DFT results

crystal & system & method & remark & energy of the transition state less that on the clean surface, both relative to the gas [eV] \\
\hline
dissociation of adsorbed CH3OH into CH3O* and H* on Ru(0001) carrying 0.6 p-cymene per nm² & 1.59 nm² cell, cymene: p-cymene & RPBE//rev-vdW-DF2 & the clean surface's cell may differ in width & 0.04 \\
reaction AlH3(N(CH3)3)* → AlH3* + N(CH3)3* on Mo(110) precovered with 2.3 (Cp) per nm² & supercell area of 1.75 nm² & optB88-vdW//rev-vdW-DF2 & the same calculation in rev-vdW-DF2 missed its lab check on clean surfaces' barriers; the clean surface was searched harder than the layer; the clean surface's cell may differ in width & -0.25 \\
O2* → 2 O* over hfac-covered Ir(211) at an hfac density of 1.6 nm⁻² & 1.82 nm² cell, hfac: hexafluoroacetylacetonate & RPBE//rev-vdW-DF2 & the clean surface's value is doubtful; the clean surface's cell may differ in width & -0.26 \\
reaction Rh(cod)(Cp)* → Rh(Cp)* + cod* on Rh(111) precovered with 10.2 H per nm² & 1.57 nm² cell, cod: 1,5-cyclooctadiene & r2SCAN+rVV10//rev-vdW-DF2 & the same calculation in rev-vdW-DF2 missed its lab check on clean surfaces' barriers; DFT didn't follow the whole path; the slab's lower magnetic state isn't used; the clean surface's value is doubtful & 0.06 \\